First-principles data

1. ScZr2Sb2 (P4/mbm): r²SCAN lightness in the CIE L*a*b* color space 74, CIELAB a* 2, CIE b* 3, C*ab 4
2. ordered BaGe0.5Si1.5 (Fmmm): r²SCAN lightness in the CIE L*a*b* color space 70, CIELAB a* 6, CIE b* 3, C*ab 6
3. AgCSc2Y (P4/mmm): r²SCAN lightness in the CIE L*a*b* color space 72, CIELAB a* 1, CIE b* -3, C*ab 3
4. LaY4Te5 (Immm): r2SCAN+rVV10 lightness in the CIE L*a*b* color space 57, CIELAB a* 17, CIE b* 29, C*ab 34
5. LiTi3S6 (P-3m1): r2SCAN+rVV10 lightness in the CIE L*a*b* color space 68, CIELAB a* 2, CIE b* 13, C*ab 13
6. SrNi3Rh4O12 (Im-3): r2SCAN+U lightness in the CIE L*a*b* color space 63, CIELAB a* -2, CIE b* 0.00, C*ab 2
7. SrAg8Zn4 (I4/mmm): r²SCAN lightness in the CIE L*a*b* color space 92, CIELAB a* -1, CIE b* 3, C*ab 3
8. Ca3Ga7Pt4 (C2/m): r²SCAN lightness in the CIE L*a*b* color space 84, CIELAB a* -1, CIE b* 5, C*ab 5
9. HfMo5Ta4 (P4/mmm): r²SCAN lightness in the CIE L*a*b* color space 76, CIELAB a* 2, CIE b* 3, C*ab 4
10. Ca2GeRhSn (C2/m): r²SCAN lightness in the CIE L*a*b* color space 74, CIELAB a* 2, CIE b* 3, C*ab 3
11. CoNbRu (P63/mmc): r²SCAN lightness in the CIE L*a*b* color space 83, CIELAB a* 1, CIE b* 3, C*ab 3
12. Pd (Im-3m): r²SCAN lightness in the CIE L*a*b* color space 87, CIELAB a* 2, CIE b* 6, C*ab 7
13. ZnGa7Al4 (P-1): r²SCAN lightness in the CIE L*a*b* color space 97, CIELAB a* 0.00, CIE b* 0.00, C*ab 0.00
14. CPSb2Zr4 (P-3m1): r²SCAN lightness in the CIE L*a*b* color space 76, CIELAB a* -4, CIE b* 5, C*ab 6
15. In3Ir2Y2 (C2/m): r²SCAN lightness in the CIE L*a*b* color space 72, CIELAB a* 2, CIE b* -2, C*ab 3
16. PdZn3 (I4/mmm): r²SCAN lightness in the CIE L*a*b* color space 82, CIELAB a* -1, CIE b* 4, C*ab 4